First-principles data

DFT-r2SCAN predicts that Sc₄Si₃ in No. 220 has a L* (CIELAB colour) of 75, a redness (a*) of -1, a b* (CIELAB color) of 4 and a C* of 4.

r2SCAN+rVV10 predicts that HfAuBa₂Te₅ in No. 36 has a calculated band gap with SOC of 0.00 eV.

DFT-r2SCAN gives Ru₃Sc₃Ge₂As in No. 189 a L* (CIELAB colour) of 74, a redness (a*) of 2, a b* (CIELAB color) of -2 and a C* of 3.

DFT-r2SCAN gives AuPt₉Pd₂ in No. 123 a saturation magnetization of 0.083 T and a spin polarization ratio at the Fermi level of -16 %.